Calculated properties

RPBE//rev-vdW-DF2 gives the reaction CH3CC* → CH2CC* + H* on Si-terminated C49-TiSi2(021) (axes a < c < b) (remark: not checked against measurements) a reaction energy (each species adsorbed separately) of 0.37 eV.
r2SCAN ΔSCF on r2SCAN+rVV10 geometries gives a surface O atom (bonded to 2 Hf; accepting an H bond from N; 1.4 Å below the adsorbate-free surface's top heavy atom) beside reacted Zr(NMe2)4 (turned into C8H25N4Zr (with H from the slab, on Hf and O)) on amorphous HfO2 surface with OH at an areal density of 6.7 nm⁻² (areal coverage of 0.84 per square nanometer) (remark: its lab check passed, but had no case like this; one small patch, and a learned potential made the glass; other products may be lower) a core-level O 1s binding energy (from the vacuum level of the adsorbate-free surface, calibrated to one measured line) of 534.21 eV, a core-level O 1s binding-energy shift (relative to the substrate's own line) of -0.13 eV, an initial-state part of the O 1s shift (relative to the substrate's own line) of -0.17 eV and a final-state (screening) part of the O 1s shift (relative to the substrate's own line) of 0.04 eV.
HSE06-D3(BJ)//r2SCAN+rVV10 predicts that the reaction RuCpEt(CO)2 → Ru(C5H5)Et(CO)* + CO (RuCpEt(CO)2 = dicarbonyl(cyclopentadienyl)(ethyl)ruthenium) at a full inhibitor layer of acetylacetone (enol) (bound by Hacac + NH2* → C5H7O2* + NH3; 3.4 per nm²) on amorphous Si3N4 with 4.3 NH2 and 4.3 NH per nm² (1.16 nm² cell) (remark: not checked against measurements; a structure isn't fully relaxed; from a constrained structure, not a true saddle; its edge-sharing tetrahedra may be unusually reactive; one patch of a glass that a learned potential made; the slab has a lower form) has a transition-state energy (relative to the separated reactants) of 7.08 eV, an activation barrier (from the adsorbed state) of 7.74 eV and a shift of the transition-state energy by the inhibitor (inhibited less uninhibited surface, each at its best site) of 5.75 eV.
HSE06 ΔSCF on r2SCAN+rVV10 geometries gives a Si atom (bonded to N and 3 C) of intact adsorbed SiMe3(NMe2) on bare (100) face of MgO (areal coverage of 0.71 per square nanometer) (remark: its lab check passed, but had no case like this) a core-level Si 2p3/2 binding energy (from the vacuum level of the adsorbate-free surface, calibrated to one measured line) of 105.75 eV.